Calculated properties

germanium (100) surface, 2×1 dimer reconstruction, with one hydrogen atom on each dimer atom, reaction Ge-H* + GeH4 → Ge-GeH3* + H2, cell footprint 1.28 nm²; ωB97M-V//r2SCAN+rVV10 (remark: not checked against measurements; other bonds change too); reaction energy (from the separated reactants to the adsorbed products): -0.43 eV; reaction energy (from the separated reactants to the separated products): -0.39 eV; desorption energy of the gaseous product: 0.05 eV
HBr on Si(100)-(2×1) with each dimer atom capped by a single F, molecular adsorption, coverage 0.85 nm⁻²; HSE06-D3//r2SCAN+rVV10 (remark: not checked against measurements); adsorption energy (negative if bound): -0.21 eV